| Formula | Symmetry | Case | Method | Density of states within about 0.2 eV of the Fermi energy [states/eV per atom] |
|---|---|---|---|---|
| BaCuAlSi2 | I-4m2, No. 119 | (100)-oriented surface, 4.3-Å-thick slab | HSE06 | 0.369 |
| WSnS3Se | Imm2 | (110) surface, 10.2 Å film | r2SCAN | 0.332 |
| Mg3TiRh4 | R-3m, No. 166 | (10-10)-oriented surface, 5.0-Å-thick slab | HSE06 | 0.376 |
| Pd2AuCu2 | C2/m | (001) surface, 4.3 Å film | PBEsol | 0.673 |